Calculated properties

Bi-IV (Cmce), -1% uniaxial strain along [010]
functional: hybrid DFT (HSE06)
average DOS within approximately ±0.2 eV of the Fermi level: 0.472 states/eV per atom
strain energy: 0.460 meV/atom
axial stress under uniaxial loading (tensile positive): -0.397 GPa

Sr3Zn2P4 (C2/m)
functional: DFT-PBEsol
atomic volume: 22 A^3/atom

magnesium manganese selenide (MgMnSe2) (P4/mmm), at 10 GPa
functional: DFT-PBEsol
remark: not the ground state
average DOS within approximately ±0.4 eV of the Fermi level: 0.385 states/eV per atom
spin polarization around the Fermi energy: -17.86 %
highest spin moment of any atom: 3.878 μ_B
MAE per atom (> 0 for easy axis): -0.018 meV/atom
magnetocrystalline anisotropy constant K (K > 0 for an easy axis): -0.172 MJ/m³
μ_orb of the most magnetic element: 0.023 μ_B

calcium zinc oxide (Ca3ZnO) (Pm-3m), under biaxial strain of +2% in the (110) plane, other dimensions fixed
functional: hybrid DFT (HSE06)
theoretical band gap E_g: 0.0 eV

ordered NaBr0.5I0.5 (Imma)
functional: DFT-PBEsol
a: 8.724 angstrom
unit-cell parameter b: 12.35 angstrom
lattice parameter c: 8.726 angstrom
volumetric mass density: 3.573 g/cm3
mean nearest-neighbour distance: 3.046 angstrom
closest interatomic contact involving sodium: 3.002 angstrom

intermetallic Co2NiCu (P21/m)
functional: DFT (r2SCAN)
ΔE_f: 0.1 eV per atom

intermetallic HfZrPt2Pd4 (P4/mmm), under biaxial strain of +1.6% in the (110) plane, other dimensions fixed
functional: DFT (r2SCAN)
theoretical band gap E_g: 0.0 eV

In2Ga2P3As (I-4m2)
functional: evGW@r²SCAN
theoretical band gap E_g: 1.4 eV

Zn2ScSbO6 (R3)
functional: MACE-MPA-0 (machine-learned potential)
atomic volume: 11 A^3/atom

tungsten molybdenum carbide (WMoC) (Pca21), [001] axis strained uniaxially by +1.6%
functional: DFT-PBEsol
average DOS within approximately ±0.4 eV of the Fermi level: 0.516 states/eV per atom
strain energy: 3.700 meV/atom
axial stress under uniaxial loading (tensile positive): 6.412 GPa

intermetallic La3Cu2Sn4 (C2/m), (100) plane strained biaxially by +1%
functional: DFT (r2SCAN)
a: 11.85 angstrom
unit-cell parameter b: 4.622 angstrom
lattice parameter c: 9.095 angstrom
volumetric mass density: 6.944 g/cm3
mean nearest-neighbour distance: 2.793 angstrom
minimum distance from La to its nearest neighbors: 3.251 angstrom

intermetallic La2Ir3CuAl4 (P-4m2)
functional: DFT (r2SCAN)
theoretical band gap E_g: 0.0 eV

lanthanum titanium oxide (La4Ti3O12) (R-3), (11-20) plane strained biaxially by -1%
functional: PET-MAD-S 1.6+D3(BJ) (machine-learned potential)
strain energy: 2.147 meV/atom
average in-plane stress (σ_xx + σ_yy)/2 (tensile > 0): -2.958 GPa

BiCo2AsS2 (P21)
functional: hybrid DFT (HSE06)
ΔE_f: -0.3 eV per atom

TiCaSeO6 (P-31m)
functional: LAK
net spin moment: 0.1 μB per atom

FePdS2 (P-6m2), -1% uniaxial strain along [0001]
functional: MACE-MPA-0 (machine-learned potential)
strain energy: 1.200 meV/atom
axial stress under uniaxial loading (tensile positive): -2.533 GPa

Ag2ZnSnS3Te (Cm), +1.5% shear strain between [100] and [010]
functional: DFT (r2SCAN)
strain energy: 0.147 meV/atom
shear stress component: 0.125 GPa

Mn3Al2Ge (Cmmm)
functional: DFT-PBEsol
net spin moment: 1.1 μB per atom

vanadium(III) fluoride (Pm-3m), AFM ↑↓↑↓
functional: DFT-PBEsol
mean nearest-neighbour distance: 1.918 angstrom

C4H6N2Te4 (P-1), at 1 GPa
functional: r²SCAN+D3(BJ)
hole effective mass (harmonic mean over directions): 0.601 m₀

AuZn5 (Cmmm)
functional: DFT (r2SCAN)
a: 3.864 angstrom
unit-cell parameter b: 11.83 angstrom
lattice parameter c: 3.841 angstrom
volumetric mass density: 9.906 g/cm3
mean nearest-neighbour distance: 2.694 angstrom
closest interatomic contact involving gold: 2.724 angstrom

intermetallic Pt2Al3 (P63/mmc), at 6 GPa
functional: DFT (r2SCAN)
a: 3.853 angstrom
lattice parameter c: 12.70 angstrom
volumetric mass density: 9.584 g/cm3
mean nearest-neighbour distance: 2.481 angstrom
experimental value: Pt2Al3 (phase not stated) at ambient pressure: density 9.862 g/cm³ (phase stable below 1794 K, X-ray)

HfSbS4 (C2/m)
functional: rev-vdW-DF2
average DOS within approximately ±0.2 eV of the Fermi level: 0.306 states/eV per atom

intermetallic Sc5HfAg4 (P4/mmm)
functional: hybrid DFT (HSE06)
atomic volume: 21 A^3/atom

potassium aluminum hydride (K2AlH5) (P4/mmm)
functional: hybrid DFT (HSE06)
a: 5.849 angstrom
lattice parameter c: 3.629 angstrom
volumetric mass density: 1.474 g/cm3
mean nearest-neighbour distance: 2.003 angstrom

FeCo2Pt5Ni2 (P2/m)
functional: SevenNet-0 (machine-learned potential)
ΔE_f: -0.1 eV per atom

Nb2MnSe4 (C2/m), spins ferromagnetic
functional: DFT-PBEsol
a: 13.64 angstrom
unit-cell parameter b: 3.481 angstrom
lattice parameter c: 6.279 angstrom
volumetric mass density: 6.915 g/cm3
mean nearest-neighbour distance: 2.560 angstrom
β angle of the conventional unit cell: 116.3 °

calcium lead telluride (CaPbTe2) (P4/mmm)
functional: MACE-MPA-0 (machine-learned potential)
lowest zone-center optical phonon frequency (negative if imaginary): 32.33 cm-1

intermetallic ScPtAuCu (Pmmm)
functional: PET-OMat-S (machine-learned potential)
lowest zone-center optical phonon frequency (negative if imaginary): 59.95 cm-1

Ag2SiSe2S (Cmc21)
functional: vdW-DF2
hole effective mass (harmonic mean over directions): 0.996 m₀

potassium bismuth hafnium oxide (KBiHf2O6) (R3)
functional: DSH
theoretical band gap E_g: 5.8 eV

MoCu3Se4 (P-43m)
functional: PET-OMat-S (machine-learned potential)
polycrystalline shear modulus in the Voigt-Reuss-Hill approximation: 21.31 GPa
Young's modulus (Voigt–Reuss–Hill average): 52.41 GPa
elastic stiffness constant C11: 65.09 GPa
elastic stiffness constant C12: 15.87 GPa
elastic stiffness constant C44: 19.36 GPa
ν_H: 0.229